DFT results

We ran r2SCAN+rVV10 on Sn(100) on a ZnO(11−20) substrate (remark: this method failed a lab check: a work of adhesion's change between two substrates) and found that its reversible work per unit area to separate the interface into two free surfaces is 0.890 J m-2 and its adhesion energy Wad (capped at twice the metal's surface energy) is 0.886 J m-2.

When a W(110) [Im-3m]/ScAl3N4(010) [Cm] [wurtzite (11-20)] junction is calculated with r2SCAN+rVV10 (remark: this method failed a lab check: work of separation), the work per unit area to separate the interface into two free surfaces is 2.54 J m-2.

We ran r2SCAN+rVV10 on Fm-3m BaF2(110) on P42/mnm SnO2(110) and found that its work per unit area to separate the interface into two free surfaces is 1.09 J m-2, its shortest interfacial contact distance is 2.03 Å and its interface dipole Δ is -3.11 eV.

We ran r2SCAN+rVV10 on a SrF2(110) [Fm-3m]/ZnSnP2(110) [I-42d] junction and found that its work per unit area to separate the interface into two free surfaces is 0.701 J m-2, its shortest interfacial contact distance is 2.11 Å and its interface dipole Δ is -2.12 eV.

We ran r2SCAN+rVV10 with HSE06 band edges on Fm-3m NaBr(100) on Pa-3 RuSe2(100) and found that its VBM of NaBr relative to RuSe2 is -1.84 eV and its CBM of NaBr relative to RuSe2 is 2.27 eV.

We ran DFT-r2SCAN on the (100) surface of Tc4N (space group P2/m) and found that its specific surface energy is 2.07 J m-2.

We ran r2SCAN+rVV10 with HSE06 band edges on the ZnCN2(110) [I-42d]/Si(111) [Fd-3m] interface and found that its VBM of ZnCN2 relative to Si is -2.44 eV and its CBM of ZnCN2 relative to Si is 1.37 eV.

We ran DFT-r2SCAN on SiO2 (space group P6_1) and found that its density ρ is 2.01 g/cm³, its formation energy ΔEcp relative to the most competing phases is 12 meV per atom and its cohesive energy (E_coh) is 6.46 eV per atom. In the lab, SiO2 (amorphous) shows a cohesive energy of 1851.5 kJ/mol (298 K, enthalpy of atomisation from thermochemical data). In the lab, SiO2 (amorphous, fused quartz) shows a density of 2200 kg/m³ (298 K).

We ran r2SCAN+rVV10 on a C(0001) [P6_3/mmc]/Mg3Sb2(10-11) [P-3m1] junction and found that its shortest interfacial contact distance is 2.92 Å and its interface dipole Δ is 0.443 eV.

We ran a dielectric-dependent hybrid+SOC on β-In0.5Ga1.5O3/β-Al0.75In0.25GaO3 on β-In0.25Ga1.75O3(−201) and found that its CBM of β-Al0.75In0.25GaO3 relative to β-In0.5Ga1.5O3 is 0.602 eV, its calculated band gap Eg of β-In0.5Ga1.5O3 is 4.54 eV and its calculated band gap Eg of β-Al0.75In0.25GaO3 is 5.32 eV.

We ran r2SCAN+rVV10 with HSE06 band edges on the MgB9N(0001) [R-3m]/WS2(0001) [P6_3/mmc] interface and found that its VBM of MgB9N relative to WS2 is 0.0368 eV and its CBM of MgB9N relative to WS2 is 0.886 eV.

When a LaInO3(100) [Pnma]/GdScO3(001) [Pnma] junction is calculated with r2SCAN+rVV10, the work per unit area to separate the interface into two free surfaces is 2.73 J m-2 and the shortest interfacial contact distance is 2.10 Å.